Q: What does r²SCAN give for monoclinic CoNi2As4 (C2/m)?
A: The absolute value of the nuclear quadrupole coupling constant of nickel is 5.55 MHz and the frequency of the uppermost Ni NQR line is 2.79 MHz.

Q: What does r²SCAN give for orthorhombic BaSrAgAu (Amm2)?
A: The absolute value of the nuclear quadrupole coupling constant of strontium is 19.6 MHz, the frequency of the uppermost Sr NQR line is 3.26 MHz, the EFG Vzz (Ag) is 7.45 ×10²¹ V/m² and the ηQ(Ag) is 0.10.